compound & symmetry & method & result \\
\hline
Zr$_5$Zn$_4$ intermetallic & No. 193 & r2SCAN meta-GGA & ΔE$_f$ -0.23 eV atom⁻¹ \\
CoRhTe4 & P2/m & r²SCAN+rVV10 & Bader partial charge averaged over Co sites 0.11 e; Bader partial charge averaged over Rh sites -0.24 e; Bader partial charge averaged over Te sites 0.03 e \\